DFT results

Within DFT-r2SCAN, tetragonal Mg6ZnGa (space group I4/mmm) is found to have a R(450 nm) of 89 %, a R(550 nm) of 88 %, a R(633 nm) of 88 % and a R(650 nm) of 87 %. orthorhombic Zr2Ir3Al9 (space group Cmcm) was studied in DFT-r2SCAN, where its R(450 nm) equals 49 %, its R(550 nm) equals 51 %, its R(633 nm) equals 55 % and its R(650 nm) equals 55 %. Within DFT-r2SCAN, tetragonal Y2PtCu3Ge4 (space group P-4m2) is found to have a R(450 nm) of 53 %, a R(550 nm) of 51 %, a R(633 nm) of 55 % and a R(650 nm) of 56 %. Within r2SCAN+rVV10, orthorhombic Ca3Sb4 (space group Cmcm) is found to have a R(450 nm) of 52 %, a R(550 nm) of 53 %, a R(633 nm) of 51 % and a R(650 nm) of 50 %. Within DFT-r2SCAN, monoclinic Pd2Au3Al2 (space group C2/m) is found to have a R(450 nm) of 46 %, a R(550 nm) of 58 %, a R(633 nm) of 72 % and a R(650 nm) of 73 %. Within r2SCAN+rVV10, ScSe3 (space group Cmcm) is found to have a R(450 nm) of 47 %, a R(550 nm) of 42 %, a R(633 nm) of 67 % and a R(650 nm) of 68 %. Ca2IrSb2 (space group C2/m) was studied in r2SCAN+rVV10, where its R(450 nm) equals 41 %, its R(550 nm) equals 40 %, its R(633 nm) equals 36 % and its R(650 nm) equals 36 %. hexagonal PdAuO2 (space group P63/mmc) was studied in DFT-r2SCAN, where its R(450 nm) equals 39 %, its R(550 nm) equals 35 %, its R(633 nm) equals 28 % and its R(650 nm) equals 27 %.